First-principles data

Task: estimate the r2SCAN+rVV10 result for InMnCuSe3 (Cm).
Answer: distance to the next valence band of its spin 0.09 eV

Q: What does r2SCAN+rVV10 give for MnLaSe3 (P21/c)?
A: The distance to the next valence band of its spin is 0.07 eV.

Q: What does r2SCAN+U give for CrAlRbF6 (Imma)?
A: The distance to the next valence band of its spin is 0.00 eV.

Task: estimate the DFT-r2SCAN result for CmAlH6 (R-3m).
Answer: distance to the next valence band of its spin 0.06 eV

Task: estimate the r2SCAN+U result for Mn3CaK4F12 (Im-3m).
Answer: distance to the next valence band of its spin 0.00 eV

Q: What does r2SCAN+U+rVV10 give for CoNpI6 (C2/m)?
A: The distance to the next valence band of its spin is 0.05 eV.

Task: estimate the r2SCAN+U result for CaMo2O9P2 (Pnma).
Answer: distance to the next valence band of its spin 0.24 eV

Q: What does r2SCAN+rVV10 give for GdRbSe2 (P63/mmc)?
A: The distance to the next valence band of its spin is 0.00 eV.

Task: estimate the r2SCAN+rVV10 result for MnCaSrTe3 (Cmcm).
Answer: distance to the next valence band of its spin 0.00 eV

Q: What does r2SCAN+U give for Li3Co3MnO8 (C2/m)?
A: The distance to the next valence band of its spin is 0.00 eV.

Task: estimate the DFT-r2SCAN result for GaAg2BaF8 (P-1).
Answer: distance to the next valence band of its spin 0.32 eV

Task: estimate the r2SCAN+rVV10 result for Sn2PuInCl8 (P-1).
Answer: distance to the next valence band of its spin 0.16 eV and distance to the valence top of the other spin 0.65 eV